PBEsol+D3(BJ) gives CsClI6 (space group R-3m) (remark: doubtful) an orientationally averaged electronic relative permittivity ε<sub>r</sub>,∞ of 5.122 and a zero-frequency electronic refractive index (directional average) of 2.263.